First-principles data

When Ru(EtCp)2 adsorbed on Al-terminated RuAl(100) is calculated with r²SCAN+rVV10//rev-vdW-DF2 (remark: the same calculation in rev-vdW-DF2 missed its lab check on binding energies), the harmonic free energy of adsorption at 10 Pa (200 °C) is 0.56 eV, the harmonic free energy of adsorption at 10 Pa (300 °C) is 0.83 eV and the harmonic free energy of adsorption at 10 Pa (400 °C) is 1.10 eV.
When gas-phase Os–H bond cleavage in OsH⁻ yielding Os⁻ + H is calculated with ωB97M-V//ωB97X-D3(BJ) (remark: not checked against measurements; a ground state's spin is unsure), the dissociation energy at 0 K is 2.60 eV.
We ran DD-PBE0 + transition-state theory with r²SCAN prefactors on the V_O-2H complex in a-InGaZnO with In:Ga:Zn = 2:1:3 (mean over sites) (remark: a learned potential made the glass; not checked against measurements) and found that its log10 of the lowest-barrier hop's rate per second (charge 0, H moves among the metals, at 100 °C) is 2.1, its log10 of the lowest-barrier hop's rate per second (charge 0, H moves among the metals, at 250 °C) is 5.2 and its log10 of the lowest-barrier hop's rate per second (charge 0, H moves among the metals, at 400 °C) is 7.0.
When a Fe interstitial in B20 ruthenium monosilicide is calculated with DD-RSH-CAM (remark: a lower state may be missing; this method missed its lab check), the highest stable charge is 1 e and the lowest stable charge is -1 e.
We ran ωB97X-D3(BJ) on gaseous MoOCl(NMe2)⁻ (doublet, anion of: chloro(dimethylamido)oxomolybdenum) and found that its Hirshfeld spin population on the Cl atom is 0.05 and its Hirshfeld spin population on the dimethylamido ligand is 0.06.
When F_i in an Pt(111)/a-HfO2/Pt(111) stack (1.9 Å from the electrode's outer plane at interface 1, 9.9×10¹³ per cm²) is calculated with GGA-PBEsol (remark: one site in one model; only metastable here; only its sign was checked against measurements), the shift of the electron barrier (positive if the effective work function rises) is 0.06 eV.
When an oxygen divacancy in hafnon (hafnium(IV) silicate) (charge -3, spin 1/2, about C1 symmetry, nucleus: Hf with 6 O at 2.11 to 2.68 Å and 1 Hf at 3.06 Å, 3.06 Å from the atom with the most spin) is calculated with HSE06 (remark: hardly checked against measurements for such a metal; the orbital term is left out, and may be large; the isotropic part lacks core polarization), the isotropic ¹⁷⁷Hf hyperfine coupling a is 99.8 MHz and the axial ¹⁷⁷Hf hyperfine coupling b (A∥ = a + 2b) is 8.35 MHz.
We ran ωB97M-V//ωB97X-D3(BJ) on Cl⁺ loss from the rearranged gas-phase BOCl2⁺ ion to give BOCl (remark: not checked against measurements) and found that its dissociation energy at 0 K is 3.59 eV.
When interstitial Ti in wurtzite GaN (space group P63mc) (charge +2, spin 1, about C3v symmetry, nucleus: Ga with 4 N at 1.94 to 1.98 Å, 3.79 Å from the atom with the most spin, mean of 3 alike) is calculated with HSE06 (remark: the isotropic part lacks core polarization), the principal ⁶⁹Ga hyperfine value (smallest in size) is 7.63 MHz, the principal ⁶⁹Ga hyperfine value (middle in size) is 8.05 MHz and the principal ⁶⁹Ga hyperfine value (largest in size) is 9.18 MHz.
When the reaction [C5H9O2]* + HfCp(NMe2)3 → NMe2* + [C5H9O2]Hf(C5H5)(NMe2)2 (HfCp(NMe2)3 = (cyclopentadienyl)tris(dimethylamido)hafnium) at a full inhibitor layer of pivalic acid (bound by tBuCOOH + OH* → C5H9O2* + H2O; 2.8 per nm²) on OH-terminated amorphous SiO2 (4.1 OH nm⁻²) (1.45 nm² cell) is calculated with HSE06-D3(BJ)//r²SCAN+rVV10 (remark: not checked against measurements; one patch of a glass that a learned potential made; the slab has a lower form), the reaction energy (from the separated reactants to the adsorbed products) is -1.09 eV and the reaction energy (from the separated reactants to the separated products) is -0.85 eV.
We ran HSE06 (partly with r²SCAN force constants) + T-matrix and Boltzmann transport on C at the O position in monoclinic hafnium(IV) oxide (space group P21/c) (threefold O site, charge +4, C relaxed off the site, like an interstitial beside a vacancy, no free-carrier scattering, 1e20 defects/cm³, averaged over directions) (remark: the same calculation in r2SCAN missed its lab check on dopants that give free carriers; the defect's scattering is probably a little low; the host's anharmonic force constants fit less well than usual) and found that its lattice thermal conductivity at 300 K (with only the defect's force-constant change) is 8.94 W/(m K).
When F on O's site next to interstitial H in HfZrO4 (space group Pc) (polar orthorhombic phase, Hf and Zr in alternate (001) planes, charge -2, at a 3-fold site of O, C1 symmetry, local vibrational mode: the 3rd highest of 3) is calculated with PBEsol at r²SCAN's lattice, the harmonic wavenumber (96-site cell, one k-point) is 819 cm-1.
We ran optB88-vdW//r²SCAN+rVV10 on the reaction Si-H* + Ru(tmm)(CO)3 → Si-Ru(CO)3(tmm·H)* (Ru(tmm)(CO)3 = tricarbonyl(trimethylenemethane)ruthenium) on H-terminated Si(100)-(2×1), one H per surface dimer atom (1.18 nm² cell) (remark: not checked against measurements) and found that its reaction energy (from the separated reactants to the adsorbed products) is -0.80 eV.
We ran scalar-relativistic LDA on a pair of neutral P and Ir atoms in vacuum (lowest electronic state found, relative to the separate atoms) (remark: not checked against measurements; lacks spin-orbit coupling, which matters here) and found that its interaction energy (0.9 Å apart) is 193.6 eV, its interaction energy (1 Å apart) is 117.6 eV, its interaction energy (1.1 Å apart) is 70.65 eV, its interaction energy (1.2 Å apart) is 40.92 eV, its interaction energy (1.3 Å apart) is 22.13 eV and its interaction energy (1.4 Å apart) is 10.26 eV.
We ran r²SCAN on a Ga atom (bonded to 5 O; 3.71 Å from the defect) at interstitial H (charge -1; as H on metal; nearest metals Ga at 1.7 Å, Ga at 1.8 Å, In at 2.7 Å, Zn at 3.0 Å and Ga at 3.3 Å) in amorphous In-Ga-Zn oxide (In:Ga:Zn = 2:1:2) (remark: such values missed their lab check; a learned potential made the glass; usually not the lowest form at this charge) and found that its quadrupole coupling C_Q of ⁷¹Ga is -16.9 MHz and its field-gradient asymmetry η is 0.48.
When the 36 In atoms in non-crystalline In-Zn oxide of metal composition In:Zn = 1:1 (defect-free, quenched sample 2) is calculated with HSE06 on r²SCAN geometries (remark: such values missed their lab check, which had only other elements; a learned potential made the glass), the mean size of the quadrupole coupling C_Q of ¹¹⁵In (over all) is 216 MHz, the mean size of the quadrupole coupling C_Q of ¹¹⁵In (over the 17 bonded to 5 O) is 229 MHz and the mean size of the quadrupole coupling C_Q of ¹¹⁵In (over the 17 bonded to 6 O) is 196 MHz.
When antisite disorder in Al3Hf (space group I4/mmm) (D022 structure, long-range order parameter 0.00, where 1 is ordered and 0 random) is calculated with r²SCAN on PBEsol geometries (remark: a cell changed shape, which a film might not allow), the density of states at the Fermi level is 0.45 states/(eV atom) and the energy above the perfect crystal is 0.246 eV/atom.
When a shorted capacitor of tetragonal (P4mm) PbTiO3 (001) between TiN(001) electrodes (16 cation planes thick, ending in TiO2 below and PbO above, rock-salt TiN strained to fit the film, abrupt single-domain model) is calculated with PBEsol on r²SCAN+rVV10 geometries (remark: not checked against measurements; the electrode is strained by up to 8.1%), the energy difference between the polarities (polarized up minus down) is 1.74 J/m².
When the dissociation of adsorbed CH2OH into adsorbed HCHO and H on Ru(10-15) is calculated with r²SCAN+rVV10//rev-vdW-DF2 (remark: not checked against measurements), the reaction energy (each species adsorbed separately) is -0.52 eV.
We ran HSE06 on r²SCAN geometries on a Zn atom (with a share of the trapped electrons; neighbours O at 1.94 and 1.99 Å; nearest metal Ga at 2.46 Å; 3.83 Å from the defect) at interstitial H (charge -1; as a hydroxyl; nearest metals Zn at 2.7 Å, In at 2.7 Å, Ga at 3.0 Å, Ga at 3.1 Å and In at 3.2 Å) in a-InGaZnO4 (low density, 5.24 g/cc) (remark: such values missed their lab check; a learned potential made the glass; metals trap two of the electrons, and in HSE06 such forms are almost never as stable as charge +1; includes a lasting rearrangement of the glass) and found that its quadrupole coupling C_Q of ⁶⁷Zn is 42.3 MHz and its field-gradient asymmetry η is 0.23.
When an O atom (bonded to 2 In and 1 Ga at 1.86 to 2.14 Å) (the lower in coupling of 2 such) in non-crystalline In-Ga oxide of metal composition In:Ga = 2:1 (defect-free, quenched sample 2) is calculated with LAK on r²SCAN geometries (remark: such values missed their lab check; a learned potential made the glass), the quadrupole coupling C_Q of ¹⁷O is 2.84 MHz.
We ran r²SCAN on a self-supporting film (orientation (0001), thickness 0.8 nm) of MoP (molybdenum monophosphide) (space group P-6m2) (5 atomic layers, both faces Mo-terminated, with 5.5 F atoms/nm² adsorbed in an ordered layer on the top face) and found that its relaxed interlayer spacing (layers 1 and 2 from the top) is 1.438 Å, its relaxed interlayer spacing (layers 2 and 3 from the top) is 1.645 Å and its relaxed interlayer spacing (layers 3 and 4 from the top) is 1.669 Å.
We ran GGA-PBEsol on (Be, Sn)-codoped w-AlN with Be on 12.5% and Sn on 12.5% of cation sites (stress-free, one quasi-random Al36Be6Sn6N48 cell, single domain) (remark: the same calculation in r2SCAN+rVV10 missed its lab check) and found that its piezoelectric constant d33 is 6.9 pm/V, its piezoelectric constant d31 is -2.9 pm/V, its piezoelectric constant d15 is -3.5 pm/V and its piezoelectric constant d33,f of a clamped film (along c) is 5.01 pm/V.
When monoclinic (P21/c) Hf0.5Zr0.5O2 with Sc on 12.5% of the cation sites and compensating vacancies on 3.12% of the O sites (stress-free, one quasi-random Hf14Zr14Sc4O62 cell) is calculated with GGA-PBEsol (remark: not checked against measurements), the energy relative to the polar Pca21 phase is -48.6 meV per formula unit.